TiCp(OMe)3 adsorbed on α-cristobalite SiO2(101) with 4.9 single silanols per nm², not dissociated, surface concentration 0.61E14 cm-2
functional: r²SCAN+rVV10
E_def(surface): 0.38 eV
deformation energy of the adsorbate: 0.14 eV
interaction energy (E_int) of the distorted fragments, adsorbate and surface: -1.77 eV
E_ads,nl (nonlocal dispersion part of the adsorption energy): -0.45 eV